Calculated properties

When Pbcn Mo$_{2}$C(010) covered by Im-3m Ta(110) is calculated with r2SCAN+rVV10, the work of separation (WoS) is 5.16 J m-2, the minimum interfacial distance is 2.12 Å and the ΔΦ (film relative to the substrate) is 0.60 eV.
We ran r2SCAN+rVV10 on R-3m KLaO$_{2}$(10-14) covered by I4/mcm Pt$_{3}$Ge(112) and found that its minimum interfacial distance is 1.81 Å and its interfacial dipole energy is 2.90 eV.